First-principles data

According to LDA, inverse Heusler Mn2CoGe in F-43m has an orbital moment m_orb of the most strongly magnetic element of 0.013 μB.
According to r2SCAN+rVV10, Ga5PAs3Sb in Imm2 has a hole effective mass (harmonic mean over directions) of 0.130 m0.
According to LDA, rhombohedral MoZrHfSe6 in #146 (remark: doubtful) has a reflectance at 589 nm of 34.92 %, a real refractive index (589 nm) of 2.465, an extinction coefficient at 589 nm of 1.773, a real refractive index (193 nm) of 1.976 and an extinction coefficient at 193 nm of 2.188.
According to G0W0+BSE, rutile magnesium fluoride ((110) plane strained biaxially by +2%) has a binding energy E_bind of the lowest momentum-direct exciton of 1.656 eV, an energy of the lowest optically active exciton of 9.829 eV and a 589 nm refractive index with excitonic contributions included of 1.380. In the lab, unstrained MgF2 (P42/mnm) shows a refractive index of 1.38 (at 500 nm).
At the MACE-MPA-0 (machine-learned potential) level, tetragonal Ni2RuMgC in #123 shows a bulk modulus of 174 GPa.
According to r2SCAN+rVV10, tetragonal WAu2S4 in #121 has an elastic modulus C13 of 15.80 GPa, an elastic modulus C33 of 27.91 GPa, an elastic modulus C44 of 14.55 GPa and a Poisson's ratio νH in the Hill approximation of 0.243.
At the r2SCAN level, cubic SnBa6O8 in #225 shows a calculated smallest valence-to-conduction band gap at the same k-point of 1.881 eV.
According to PBEsol, Hf5MoCu2 in I4/mmm has a ΔHf of 0.0 eV atom⁻¹.